YVO4 (I41/amd), temperature: 300 by HSE06 hybrid DFT => phonon thermal conductivity along c at room temperature from Boltzmann transport calculations with the HSE06 hybrid functional 11.39 W/m-K [expt.: thermal conductivity = 9.5 W/(m K) (single crystal, along c, undoped, approximate literature average)]
Hf4 Pd3 Se1 (Amm2) by r2SCAN meta-GGA => magnetization M 0.00 μB/atom